Calculated properties

LuAgSSe [R-3m], under biaxial strain of +3% in the (11-20) plane; PBEsol (remark: doubtful); average ε∞ 9.236; static refractive index n(0) averaged over directions 3.039
CsKH2S2 [Pm], -2% biaxial strain in the (100) plane; PBEsol; average ε∞ 3.000; static refractive index n(0) averaged over directions 1.732
Ti2Pt2GeSn [R3m]; EV93 (remark: doubtful); average ε∞ 19.47; static refractive index n(0) averaged over directions 4.413
SrHfF6 [Fm-3m], relaxed from Fm-3m; LDA; average ε∞ 1.887; static refractive index n(0) averaged over directions 1.374; optical anisotropy Δn (ne − no) 0.000
K2AuBi [Cmcm]; PBEsol (remark: doubtful); average ε∞ 9.418; static refractive index n(0) averaged over directions 3.069
Cu3As [Pm-3m]; r²SCAN (remark: doubtful); average ε∞ 7.726; static refractive index n(0) averaged over directions 2.780
Na2LiRhH6 [P-3m1]; r2SCAN+D3(BJ)-ATM; average ε∞ 3.061; static refractive index n(0) averaged over directions 1.750; optical anisotropy Δn (ne − no) 0.023
Rb2KNaPt2C4 [Cm]; r²SCAN (remark: doubtful); average ε∞ 7.496; static refractive index n(0) averaged over directions 2.738